First-principles data

When HfW₃B₄ (space group Pmm2, No. 25) is calculated with r2SCAN meta-GGA, the density ρ is 14.79 g/cm3, the avg. NN distance rNN is 2.107 angstrom, the a is 3.119 angstrom, the lattice parameter b is 3.224 angstrom, the c is 8.632 angstrom and the average Hf-site bond length (7 nearest neighbors) is 2.443 angstrom.
We ran GGA-PBEsol on HgAsOSe (space group C2, No. 5) and found that its density ρ is 7.361 g/cm3, its avg. NN distance rNN is 2.192 angstrom, its a is 5.668 angstrom, its lattice parameter b is 5.386 angstrom, its c is 11.23 angstrom and its ∠(a, c) of the conventional cell is 102.9 deg.
When ZrAuAl (space group F4̄3m, No. 216) is calculated with r2SCAN meta-GGA, the density ρ is 8.404 g/cm3, the avg. NN distance rNN is 2.724 angstrom, the a is 6.292 angstrom and the average Zr-site bond length (4 nearest neighbors) is 2.724 angstrom.
We ran r2SCAN meta-GGA on MgY₂ScO (space group P4/mmm, No. 123) and found that its density ρ is 4.147 g/cm3, its avg. NN distance rNN is 2.519 angstrom, its a is 4.880 angstrom and its average O-site bond length (6 nearest neighbors) is 2.364 angstrom.